Al₂As₃Ga (space group No. 63) | DFT-PBE | formation energy from the elements: -0.1 eV atom⁻¹
CuPt-ordered Ga₀.₅In₀.₅Sb (space group No. 160) | PET-OMAD-S (machine-learned potential) | average volume per atom: 32 A^3/atom
Mn2Te3 (space group R-3) | PET-OMat-S (machine-learned potential) | bulk modulus B: 36 GPa
Co₃GeSi₂Ti₃ (space group No. 189), at 6 GPa | DFT-PBEsol | relative volume change: -2.845 %
PbRuSb₂ (space group No. 160), at 4 GPa | DFT-PBEsol | average volume per atom: 24 A^3/atom
ordered Na₀.₂₅Li₀.₇₅H₂N (space group No. 5), at 3 GPa | DFT-PBE (remark: doubtful) | directionally averaged hole effective mass (harmonic mean): 3.317 m_0
LaOs₃Si₂ (space group No. 191), +2% uniaxial strain along [11-20] | PW91 (remark: doubtful) | density of states within about 0.2 eV of the Fermi energy: 0.883 states/eV per atom
NaCl-type CdTe | DFT-PBEsol | bulk modulus B: 57 GPa; vs experiment: bulk modulus 68.7 GPa (6-coordinate, high-pressure phase)
NbO₆Sr₂Ti (space group No. 123) | rev-vdW-DF2 | average volume per atom: 13 A^3/atom
GeS, sheet, +1% biaxial strain in its plane | DFT-PBEsol | energy relative to the unstrained structure: 1.539 meV/atom | avg. in-plane σ2D (tension > 0): 0.638 N/m
SiSmZn (space group No. 129), -4.5% uniaxial strain along [100] | DFT-PBE | magnetic moment per atom: 2.0 Bohr magnetons per atom
pyrite-type PdS2 (space group Pa-3) | r2SCAN+rVV10 | density of states within about 0.4 eV of the Fermi energy: 0.540 states/eV per atom | elastic tensor component C11: 98.73 GPa | elastic tensor component C12: 114.5 GPa | elastic tensor component C44: 36.06 GPa